Simulation summary

ωB97M-V//ωB97X-D3(BJ) predicts that the gas-phase dissociation Si(OMe)(OEt)⁺ → Si(OMe) + OEt⁺ (rearranged) (remark: not checked against measurements) has a fragmentation energy at 0 K of 2.57 eV.

r2SCAN+rVV10//rev-vdW-DF2 predicts that the reaction Ru(CH2CHCHCH2)(CO)3* + O* → Ru(CH2CHCHCH2)(CO)2* + CO2* on Ru(0001) (remark: the same calculation in rev-vdW-DF2 missed its lab check; the saddle is only one stage's, and another may be higher; DFT didn't follow the whole path) has an activation energy Ea (reference: reactants adsorbed separately) of 2.44 eV.

HISS gives a dangling bond on twofold Si-coordinated N with H added near the Si3N4/Si(001) interface (d_int = 4.2 Å (in a-Si3N4, from interface #2)) (remark: one site in one model; a lower structure may be missing; not checked against measurements) a passivation energy relative to H2 molecules (negative if exothermic) with the Fermi level at Si midgap of -1.82 eV.

GGA-PBEsol gives polar orthorhombic (space group No. 29) HfO2 co-substituted with Al (12.5% of cation sites) and Ge (6.25% of cation sites) plus compensating O-site vacancies (3.12% of O sites) (fully relaxed, single Hf26Al4Ge2O62 SQS) (remark: the polar phase is strongly distorted; the cell is held, and may deform if free) a mean static dielectric constant at fixed strain of 28.3, a clamped static relative permittivity along a (long axis) of 28.5, a low-frequency dielectric constant along [010], clamped cell of 30.6 and a polar-axis (c) static dielectric constant, strain-clamped of 26.0.

r2SCAN+rVV10 gives one Ne atom in amorphous silicon oxycarbide with 9% C and no H (modelled as Si42C10O64) (at one cell's bottleneck, in a ring of 7 Si and 7 O atoms, centred 2.28 Å from the nearest atom of the undisturbed glass, closest contact Ne to O 2.43 Å) (remark: the glass is a bond-switching model) a jump length across the barrier of 5.8 Å, a largest net atomic displacement in the glass network on barrier crossing of 0.0 Å, an activation energy for that single hop out of the shallower well (coarser computational settings) of 0.31 eV and a saddle-point energy of that single hop relative to its lower-energy endpoint (lower-precision settings) of 0.31 eV.

r2SCAN+rVV10 gives the P21/c monoclinic phase of ZrO2 with Ti dopants occupying 6.25% of cation sites (fully relaxed, single Zr30Ti2O64 SQS) a monoclinic cell angle of 99.2 deg and a crystal volume per cation-sublattice site of 34.71 Å^3.

rev-vdW-DF2 predicts that the band of the bend of NH bonded to three Al (the lower in wavenumber of 2 such; one mode per cell) at the reacting site after the step N-H* + MoO2Cl2 → N-MoO2Cl* + HCl on AlN(10-10), with one NH2 on each top Al and one H on each top N (0.9 nm² cell) (remark: the product may have lower forms) has a harmonic vibrational wavenumber ν̃ of 954 cm-1.

r2SCAN ΔSCF on r2SCAN+rVV10 geometries gives a C atom (bonded to 3 H and Al; one of 2 alike) of intact adsorbed AlMe2Cl on (OH + H)/Si(100)-(2×1) (one pair per dimer, all OH on one side of the row) (surface concentration Γ = 0.85 nm⁻²) (remark: not checked against measurements) a ΔBE(C 1s) vs. C bonded to 3 H and Al in AlMe2Cl(g) of -2.04 eV, an initial-state part of the C 1s shift (relative to C bonded to 3 H and Al in gaseous AlMe2Cl) of -1.00 eV and a final-state (screening) part of the C 1s shift (relative to C bonded to 3 H and Al in gaseous AlMe2Cl) of -1.04 eV.

optB88-vdW//r2SCAN+rVV10 gives the reaction BuSH → SBu* + H* (by S-H scission; BuSH = butanethiol) on unpassivated (111)-oriented CoSi2 with a terminal Si-Co-Si trilayer (1.10 nm² supercell) (remark: not checked against measurements) a ΔE_rxn (separated reactants → adsorbed products) of -2.02 eV.

r2SCAN+rVV10 gives bis(ethylbenzene)molybdenum adsorbed on amorphous SiO2 with 4.1×10¹⁴ OH/cm² (1.45 nm² supercell) (remark: one patch of a glass that a learned potential made; the slab has a lower form) a change in the cell's dipole moment on adsorption (positive if its positive end points outward) of 0.24 e Å, a zero-point energy (ZPE) contribution to the adsorption energy of 0.07 eV and a ΔS_ads (harmonic, 250 °C, 1 bar) of -202 J/(mol K).

ωB97M-V//ωB97X-D3(BJ) gives the gas-phase dissociation RhCl2 → RhCl + Cl (remark: not checked against measurements) a bond dissociation energy at 0 K of 3.06 eV.

ωB97M-V//ωB97X-D3(BJ) gives gaseous MoPhF4 (name: tetrafluoro(phenyl)molybdenum) (remark: not checked against measurements; a ground state's spin is unsure) an adiabatic ionisation energy to the rearranged cation of 8.57 eV.

r²SCAN gives an O atom (neighbours Ga at 1.85 Å (which has 4 O), Ga at 1.96 Å (5 O), Zn at 2.08 Å (5 O), In at 2.19 Å (5 O)) in amorphous In-Ga-Zn oxide (In:Ga:Zn = 1:2:1) (defect-free, quenched sample 2) (remark: not checked against measurements; a learned potential made the glass) an initial-state contribution to the O 1s binding energy shift from the average over O atoms in the defect-free film of 0.23 eV.

r2SCAN+rVV10 predicts that the band of the skeletal bend at OH bonded to two Sr and Ti (mixed with the skeletal bend at OH bonded to two Sr; 3 modes per cell) on hydroxylated tetragonal SrTiO3(001), SrO-ended, with 3.3 OH that bridge two Sr and 3.3 lattice OH per nm² (cell area 1.2 nm²) (remark: such values missed their lab check in r2SCAN+rVV10; the real surface's full reconstruction is left out; less sure, as it couples to atoms that were held) has a ν̃_harm of the band's lowest-wavenumber component of 466 cm-1 and a position of the band's highest-lying mode in the harmonic approximation of 471 cm-1.

DD-PBE0 on HSE06 geometries predicts that interstitial Ta in β-Si3N4 (space group P63/m) (charge +1, spin 1, about S6 symmetry, nucleus: N with 3 Si at 1.71 to 1.73 Å, 4.46 Å from the atom with the most spin, mean of 6 alike) has an isotropic part of the nitrogen-14 hyperfine tensor of 0.53 MHz, a ¹⁴N anisotropic hyperfine constant b (A∥ = a + 2b) of 0.10 MHz, a ¹⁴N quadrupole coupling constant e²qQ/h of -2.42 MHz and an atomic spin population (Voronoi partitioning) of 0.002 electrons.

r²SCAN gives an O interstitial in cubic Pt-Al compound PtAl2 (space group Fm-3m) (energetically preferred site, O with 2 Al and 1 Pt neighbors) (remark: rough, from a coarse k-mesh) a relaxation volume of 11.4 Å^3.

DD-r2SCAN predicts that a Zn vacancy in monoclinic indium gallium zinc oxide InGaZnO4 (space group P2/m) (cation-ordered structure, total magnetic moment 0 μB for q = 0 and 1 μB for q = -1, metastable configuration at q = 0) (remark: one charge is never the lowest (negative U); may be a broken-symmetry spin state; such values missed their lab check) has a reorganization energy in charge state 0, from the optimized geometry of charge state -1 of 1.00 eV, a SHR in charge state 0, from the geometry of charge state -1 of 32, an effective phonon energy ħΩ in charge state 0, along the 0/-1 configuration coordinate of 26 meV, a reorganization energy in charge state -1, from the optimized geometry of charge state 0 of 1.26 eV, a SHR in charge state -1, from the geometry of charge state 0 of 37 and an effective phonon energy ħΩ in charge state -1, along the 0/-1 configuration coordinate of 30 meV.

transition-state theory on RPBE with PBEsol's prefactor gives a single tungsten adatom on tungsten (110) with manganese on a quarter of the top-layer lattice sites (remark: not checked against measurements; the added element's arrangement is assumed) an adatom hop rate per path along the easy diffusion direction at 25 °C of 2.9e-09 s⁻¹, an adatom hop rate per path along the easy diffusion direction at 100 °C of 4.5e-05 s⁻¹, an adatom hop rate per path along the easy diffusion direction at 250 °C of 2.7 s⁻¹ and an adatom hop rate per path along the easy diffusion direction at 400 °C of 1200 s⁻¹.

r2SCAN on r2SCAN+rVV10 geometries gives a C atom (bonded to 3 F and C) of intact adsorbed CF3COOH on bare Mo(110) surface (surface concentration Γ = 0.89 nm⁻²) a Bader charge on C in the ground state of 1.83 e, a final-state Bader charge of C, including the core-hole charge of 0.85 e and a number of electrons gained by the adsorbate on core-hole formation from Bader analysis, which overestimates the charge transfer of 0.51.

rev-vdW-DF2 predicts that the band of the bend of OH bonded to two Al (the 3rd highest in wavenumber of 3 such; one mode per cell) at the reacting site before the step O-H* + SiMe3(NMe2) → O-SiMe3* + HNMe2 on hydroxylated α-Al2O3(0001) with a bridging OH density of 15.3 nm⁻² (cell area 1.4 nm²) (remark: not checked against measurements; less sure, as it couples to atoms that were held) has an IR intensity per cell with the field normal to the surface of 4.9 km/mol.

transition-state theory on rev-vdW-DF2//r2SCAN+rVV10 predicts that acetic acid adsorbed on pristine Co(0001) (0.84 nm² supercell, gas pressure 10 Pa) (remark: this method missed its lab check on desorption) has a log10(equilibrium coverage) of the molecularly adsorbed species at 250 °C, as a fraction of sites and with reactions neglected of -5.8.

transition-state theory on r2SCAN+rVV10 gives the reaction Si-O + HCl → Si-Cl + H-O of one molecule with one Si-O bond in fluorinated silicate glass (SiOF) containing 7 at.% F (Si36F8O68 cell) (for one representative 1.62 Å Si–O bond, attacked Si coordinated by 4 O, leaving O by 2 Si, Si–O–Si angle 142°) (remark: not checked against measurements; the glass is a bond-switching model; may be several orders of magnitude too high; the highest of 2 saddles; no tunnelling or back reaction) a log10 rate coefficient (s⁻¹, molecule already at the bond, 25 °C) of -22.9 and a reaction rate per bond at 25 °C in equilibrium with a gas reservoir at 1 bar (log10 of the value in s⁻¹) of -22.9.

scalar-relativistic r2SCAN predicts that an isolated He⁰–Co⁰ atom pair (lowest-lying electronic state obtained) has a HOMO energy at 0.05 Å of -4.58 eV, a HOMO energy at 0.07 Å of -4.15 eV, a HOMO energy at 0.1 Å of -3.52 eV, a HOMO energy at 0.125 Å of -3.10 eV, a HOMO energy at 0.15 Å of -5.41 eV and a HOMO energy at 0.2 Å of -5.41 eV.

GGA-PBEsol gives the fcc Ir(111) junction with an C areal density of 6.9 × 10¹⁸ m⁻² between the two Ir leads (aligned leads with parallel close-packed rows, layers given bottom to top) (remark: the same calculation in r2SCAN missed its lab check; an idealized interface) a work of separation along the weakest cleavage plane of 3.88 J m⁻².